{"formula": "Na3PdO4", "sg": "P2/c", "xc": "DFT-r2SCAN", "Pd atomic magnetic moment μ(Pd) [μB]": 0.26}
{"formula": "TlEuBr3", "sg": "No. 63", "xc": "r²SCAN+rVV10", "Eu atomic magnetic moment μ(Eu) [μB]": 6.88}
{"formula": "C4H14CuK2N6O8", "sg": "No. 14", "xc": "r²SCAN+rVV10", "Cu atomic magnetic moment μ(Cu) [μB]": 0.65}
{"formula": "Cs2Mn3CrF12", "sg": "R-3m", "xc": "r²SCAN+U", "Mn atomic magnetic moment μ(Mn) [μB]": 3.95, "Cr atomic magnetic moment μ(Cr) [μB]": 2.45}
{"formula": "CaY2PuN4", "sg": "No. 10", "xc": "DFT-r2SCAN", "Pu atomic magnetic moment μ(Pu) [μB]": 3.68}
{"formula": "Sr4EuCl10", "sg": "No. 139", "xc": "r²SCAN+rVV10", "Eu atomic magnetic moment μ(Eu) [μB]": 6.90}
{"formula": "CrV2O6", "sg": "C2/m", "xc": "r²SCAN+U", "Cr atomic magnetic moment μ(Cr) [μB]": 2.55, "V atomic magnetic moment μ(V) [μB]": 0.44}
{"formula": "Y12Co6Bi", "sg": "Im-3", "xc": "DFT-r2SCAN", "Y atomic magnetic moment μ(Y) [μB]": -0.12, "Co atomic magnetic moment μ(Co) [μB]": 0.95}